DFT results

When an ordered alloy with Au on 1 of 16 Cu sites in Cu (Fm-3m) (neutral Cu15Au cell of symmetry Im-3m) is calculated with r2SCAN meta-GGA (remark: good to about 1 Å³), the volume change per Au atom (from the pure host) is 6.8 Å³.